We ran PBEsol ΔSCF on r2SCAN+rVV10 geometries on a C atom (in a molecule with no bond to the surface; bonded to H and 2 C) of intact adsorbed acetylacetone (enol) on α-cristobalite SiO2(101) slab terminated by 2.4 Me3SiO and 2.4 OH groups per nm² of surface (0.61 nm⁻² coverage) (remark: not checked against measurements; one of several forms of this termination; at best metastable, as a reacted form is lower) and found that its ΔBE(C 1s) vs. C bonded to H and 2 C in Hacac(g) is -0.38 eV.